First-principles data

RPBE gives zirconium at the coincidence-lattice interface of copper (111) with the nitrogen-terminated (111) face of TiN (one solute atom per 0.66 nm², matched at 4:3 surface cells, rotated by 30°, TiN strained by -2.4% and -2.4%) (remark: not checked against measurements; an idealized interface, with no sites tried inside the TiN; the two sides sheared, so it depends on the coverage) a segregation energy at the preferred site with respect to the substitutional position in bulk Cu (negative = exothermic) of -2.78 eV.
r2SCAN ΔSCF gives an O atom (neighbours Ga at 1.90 Å (which has 4 O), In at 2.23 Å (5 O), In at 2.26 Å (6 O), In at 2.28 Å (6 O); 3.59 Å from the defect) at an O vacancy holding one H (charge -1; as H on metal; the missing O was bonded to 1 In and 2 Ga; nearest metals Zn at 1.7 Å, In at 1.8 Å, In at 2.3 Å, In at 2.4 Å and Ga at 3.5 Å) in amorphous In-Ga-Zn oxide (In:Ga:Zn = 4:1:1) (remark: not checked against measurements; a learned potential made the glass; metals trap two of the electrons, and in HSE06 such forms are almost never as stable as charge +1; without the cell's charged background, about 0.2 eV higher per unit of positive charge) an oxygen 1s core-level binding energy minus its mean value in the film without defects of -0.25 eV.
LAK predicts that NbNiP2 (Pnma) (r2SCAN structure, axes b < a < c) has a ballistic-limit conductance per cross-sectional area, current crossing the (001) plane of 0.251 ×10¹⁵ S/m², a ballistic-limit conductance per cross-sectional area, current crossing the (100) plane of 0.304 ×10¹⁵ S/m², a ballistic-limit conductance per cross-sectional area, current crossing the (010) plane of 0.278 ×10¹⁵ S/m², a ballistic-limit conductance per cross-sectional area, current crossing the (110) plane of 0.296 ×10¹⁵ S/m², a ballistic-limit conductance per cross-sectional area, current crossing the (101) plane of 0.305 ×10¹⁵ S/m² and a ballistic-limit conductance per cross-sectional area, current crossing the (011) plane of 0.276 ×10¹⁵ S/m².
r2SCAN + a Boltzmann size-effect model predicts that δ-Pd2Al3 (P-3m1) ((11-20) top surface, current in that plane and perpendicular to [0001], single crystal with fully diffuse surfaces) (remark: not checked against measurements; its bulk resistivity comes from a calculation that missed its lab check) has a resistivity of a 5 nm wide square wire at 295 K of 28.7 μΩ·cm, a resistivity of a 10 nm wide square wire at 295 K of 17.2 μΩ·cm and a resistivity of a 20 nm wide square wire at 295 K of 11.3 μΩ·cm.